DFT results

With r²SCAN + spin-orbit coupling, we obtain for holes in Sr$_2$ZnSbP (#36) (remark: The undoped crystal's own electrons and holes change the coefficient by 10 μV/K or more up to 10¹⁸ per cm³ at 600 K and up to 10¹⁹ at 900 K, and the second set's often at heavier doping and lower temperature too. Those values hang on the gap, and on giving electrons and holes the same relaxation time. r2SCAN usually makes a gap too narrow. HSE06 gives these bands a gap of 0.62 eV) a S at carrier concentration 1e+18 cm⁻³ and T = 900 K of 115 μV K⁻¹, a S at carrier concentration 1e+19 cm⁻³ and T = 900 K of 213 μV K⁻¹ and a S at carrier concentration 1e+20 cm⁻³ and T = 900 K of 137 μV K⁻¹. With r²SCAN, we obtain for SrNb4O6 (P4/mmm) a ħω_p,a of 3.7 eV and a c-axis plasma frequency of 0.63 eV. Calculations on holes in B-niobium pentoxide with HSE06 + spin-orbit coupling yield a S at carrier concentration 1e+18 cm⁻³ and T = 600 K of 747 μV K⁻¹, a S at carrier concentration 1e+19 cm⁻³ and T = 600 K of 549 μV K⁻¹, a S at carrier concentration 1e+20 cm⁻³ and T = 600 K of 351 μV K⁻¹ and a S at carrier concentration 1e+21 cm⁻³ and T = 600 K of 165 μV K⁻¹. With HSE06 + spin-orbit coupling, we obtain for holes in defect chalcopyrite cadmium indium telluride a (S²σ/τ)_max at room temperature subject to abs(S) ≥ 100 μV/K of 5.7 ×10¹⁰ W/(m K² s). Calculations on holes in diselenium pentoxide (#14) with r²SCAN + spin-orbit coupling yield a S at carrier concentration 1e+18 cm⁻³ and T = 300 K of 644 μV K⁻¹, a S at carrier concentration 1e+19 cm⁻³ and T = 300 K of 446 μV K⁻¹, a S at carrier concentration 1e+20 cm⁻³ and T = 300 K of 252 μV K⁻¹ and a S at carrier concentration 1e+21 cm⁻³ and T = 300 K of 86 μV K⁻¹. Calculations on CuAuIn$_2$Te$_4$ (#82) with r²SCAN+rVV10 yield a one-dimensional r.m.s. amplitude of vibration of copper atoms at 298 K of 0.146 angstrom, a one-dimensional r.m.s. amplitude of vibration of gold atoms at 298 K of 0.188 angstrom, a one-dimensional r.m.s. amplitude of vibration of indium atoms at 298 K of 0.128 angstrom and a one-dimensional r.m.s. amplitude of vibration of tellurium atoms at 298 K of 0.122 angstrom. Calculations on holes in zinc-blende mercury selenide with r²SCAN + spin-orbit coupling (remark: The undoped crystal's own electrons and holes change the coefficient by 10 μV/K or more up to 10¹⁹ per cm³ at 300 K, up to 10²⁰ at 600 K and up to 10²⁰ at 900 K, and the second set's often at heavier doping and lower temperature too. Those values, of which some even have their sign reversed, hang on the overlap, and on giving electrons and holes the same relaxation time. r2SCAN can close a real gap. HSE06 gives these bands no gap) yield a maximum S²σ/τ at room temperature of 8.7 ×10¹⁰ W/(m K² s), a maximum S²σ/τ at 600 K of 30 ×10¹⁰ W/(m K² s) and a maximum S²σ/τ at 900 K of 56 ×10¹⁰ W/(m K² s). Calculations on LaErO3 (Pnma) with r²SCAN yield a one-dimensional r.m.s. amplitude of vibration of lanthanum atoms at 298 K of 0.080 angstrom, a one-dimensional r.m.s. amplitude of vibration of erbium atoms at 298 K of 0.064 angstrom and a one-dimensional r.m.s. amplitude of vibration of oxygen atoms at 298 K of 0.098 angstrom. With r²SCAN, we obtain for the Na 1s core level of Na2Si3O7·H2O (P21/c) (reference: sodium, in space group 229) a core-electron binding energy (CEBE) measured from the VB top of 1069.68 eV, a core-level shift of -2.12 eV, an initial-state core-level shift of -5.14 eV and a screening contribution to ΔE$_B$ of 3.02 eV. Calculations on holes in baddeleyite-type scandium oxyfluoride with r²SCAN + spin-orbit coupling yield a S at carrier concentration 1e+18 cm⁻³ and T = 300 K of 751 μV K⁻¹, a S at carrier concentration 1e+19 cm⁻³ and T = 300 K of 552 μV K⁻¹, a S at carrier concentration 1e+20 cm⁻³ and T = 300 K of 355 μV K⁻¹ and a S at carrier concentration 1e+21 cm⁻³ and T = 300 K of 170 μV K⁻¹. Calculations on Ca$_6$Sn$_2$NF (#225) (evaluated at temperature T = 300 K) with r²SCAN yield a frequency ω at which the normalized cumulative κ$_L$ reaches 50% of 66 cm^-1 and a frequency ω at which the normalized cumulative κ$_L$ reaches 90% of 142 cm^-1. With r²SCAN, we obtain for cesium permanganate (#62) a static dielectric constant of 5.7. With r²SCAN, we obtain for LiAlAs$_2$O$_7$ (#5) a V/N of 10.8 Å³/atom. With HSE06 + spin-orbit coupling, we obtain for electrons in Ag$_2$GaAlO$_4$ (#164) a S at carrier concentration 1e+18 cm⁻³ and T = 900 K of -541 μV K⁻¹, a S at carrier concentration 1e+19 cm⁻³ and T = 900 K of -344 μV K⁻¹ and a S at carrier concentration 1e+20 cm⁻³ and T = 900 K of -161 μV K⁻¹. With r²SCAN, we obtain for yttrium fluoride (#221) a vibrational free energy at 50 K of 42 meV per atom, a vibrational free energy at 100 K of 38 meV per atom, a vibrational free energy at 200 K of 20 meV per atom, a vibrational free energy at 298 K of -7 meV per atom, a vibrational free energy at 600 K of -131 meV per atom and a vibrational free energy at 1000 K of -353 meV per atom. With r²SCAN, we obtain for Ba3Al2Ge2 (Immm) a pressure dependence ∂ν$_i$/∂P of the highest-frequency vibration of 9.8 cm-1/GPa, a Gruneisen parameter of the highest phonon mode of 0.98, a minimum mode Grüneisen parameter for frequencies at or above 50 cm-1 of 0.2 and a bulk modulus (K) of 36 GPa.